crystal & symmetry & case & method & remark & result & experimental value \\
\hline
Pd$_{2}$La$_{2}$SiGe$_{3}$ & Amm2 & - & PET-OMat-S (machine-learned potential) & - & ΔH$_{f}$ -0.84 eV/atom & - \\
RuP & C2/m & - & PBEsol & - & a-axis lattice constant 5.976 Å; unit cell dimension b 6.735 Å; unit-cell parameter c 3.111 Å; mass density 8.199 g/cm³; average distance from each atom to its closest neighbor 2.379 Å; mean interatomic distance between ruthenium and its 6 nearest neighbouring atoms 2.411 Å & RuP (Pnma): density 8.194 g/cm³ (x-ray) \\
Sc$_{2}$LaO$_{4}$ & Fd-3m & neutral O$_{i}$, supercell size: 56 atoms, reference: pure elements & HSE06 & doubtful: it includes the strain energy of another functional's geometry & defect formation enthalpy ΔH$_{f}$ -8.06 eV & - \\
Ga$_{2}$Zn$_{2}$MgBa & P-3m1 & Al$_{Zn}$, 1 out of 18 & TASK & - & density of states within about 0.4 eV of the Fermi energy 0.373 states/eV per atom & - \\
NbRu3Si2 & P4/mmm & Ta substituting for Nb, 1 in 4 & SOGGA & - & density of states within about 0.4 eV of the Fermi energy 0.552 states/eV per atom & - \\
BiAuAs & P2$_{1}$3 & neutral Bi$_{i}$, supercell of 24 atoms & PBEsol & - & density of states within about 0.4 eV of the Fermi energy 0.385 states/eV per atom & - \\
ZnAu$_{4}$(10-11) & R-3m & 7.5-Å-thick slab & r2SCAN & - & work function Φ 4.77 eV & - \\
Al$_{7}$P$_{3}$As$_{4}$ & P1 & neutral As$_{P}$ (site 3 of 3), supercell size: 28 atoms, reference: pure elements & r2SCAN & - & defect formation enthalpy ΔH$_{f}$ 0.23 eV & - \\